Simulation summary

At the HSE level, Sb_Te in rhombohedral CaGeTe₂ [R3̄m] (1/14 substitution) (remark: doubtful: it includes the strain energy of another functional's geometry) shows a substitution energy of 1.81 eV.
At the HSE level, Pd_Ag (next to 5 Ag and 7 Pt) in monoclinic Pt₇Ag₅ [P2/m] (1/10 substitution) shows a substitution energy of -0.24 eV.
According to rev-vdW-DF2, Al_Mg in tetragonal MgWRh₆ [P4/mmm] (1/4 substitution) (remark: doubtful: it includes the strain energy of another functional's geometry) has a substitution energy of -1.32 eV.
According to r2SCAN+SOC, Cs_Rb in trigonal RbGaPH [P3m1] (1/9 substitution) has a substitution energy of 0.11 eV.
According to PET-OMat-S (machine-learned potential), Cd_Zn (14-fold site) in tetragonal Pd₄Zn₂GaSn [P4/mmm] (1/8 substitution) has a substitution energy of 0.18 eV.
According to MACE-MPA-0 (machine-learned potential), Zr substituting for V (site 1 of 2) in Ta3NbV2C6 [P4mm] (1 in 8) has a substitution energy of -1.34 eV.
According to HSE, Ga_Cd (site 4 of 5) in monoclinic Cd₇HgS₇Se [Cm] (1/14 substitution) (remark: doubtful: it includes the strain energy of another functional's geometry) has a substitution energy of 1.03 eV.
At the r2SCAN+SOC level, Si_Ge in cubic Ge₃P₄ [P4̄3m] (1/24 substitution) shows a substitution energy of -0.37 eV.
At the GGA-PBEsol level, Ga_In (site 3 of 5) in triclinic In₅Al₂P₇ [P1] (1/10 substitution) shows a substitution energy of -0.35 eV.
According to r²SCAN, Zr substituting for Hf in Hf2PSe2 [R-3m] (1 in 14) (remark: doubtful: it includes the strain energy of another functional's geometry) has a substitution energy of -0.21 eV.
According to r2SCAN+SOC, Pb substituting for Ga (next to 3 As and 1 P) in Ga2AlPAs2 [C2] (1 in 12) (remark: doubtful: it includes the strain energy of another functional's geometry) has a substitution energy of 2.21 eV.
At the r²SCAN level, Y_Au in auricupride (AuCu₃) (1/8 substitution) (remark: doubtful) shows a substitution energy of 0.40 eV.